intermetallic MgRh14Ir (P4/mmm) by r2SCAN meta-GGA => nearest neighbours (Rh–Rh) 2.67 Å, nearest neighbours (Mg–Rh) 2.69 Å, nearest neighbours (Rh–Ir) 2.69 Å
La6C3F2 (C2/m) by r2SCAN meta-GGA => plasma frequency 3.35 eV, rms Fermi velocity 4.63 ×10⁵ m/s, resistivity times mean free path 21.0 ×10⁻¹⁶ Ω m², lowest plasma frequency 2.63 eV, highest plasma frequency 3.68 eV, resistivity times mean free path along best axis 17.6 ×10⁻¹⁶ Ω m²
intermetallic La3Ag4Zn4 (Immm) by r2SCAN meta-GGA => states at the Fermi level 0.80 per eV per atom
AuGaGe (gold gallium germanide) (P6_3mc) by r2SCAN meta-GGA => states at the Fermi level per eV per atom of its element (Au 5d) 0.065, states at the Fermi level per eV per atom of its element (Ga 4s) 0.11, states at the Fermi level per eV per atom of its element (Ga 4p) 0.17, states at the Fermi level per eV per atom of its element (Ge 4s) 0.098, states at the Fermi level per eV per atom of its element (Ge 4p) 0.21